DFT results

## Sc,V-codoped polar orthorhombic HfO₂ (Pca2₁) with 6.25% Sc and 6.25% V on the cation sites, stress-free, one quasi-random Hf28Sc2V2O64 cell
GGA-PBEsol results
remark: not checked against measurements
mean electronic dielectric constant: 5.44

## polar orthorhombic (Pca21) Hf0.5Zr0.5O2 with Se on 1.56% of the anion sites, stress-free, one quasi-random Hf16Zr16O63Se cell
GGA-PBEsol results
remark: not checked against measurements
mean electronic dielectric constant: 5.48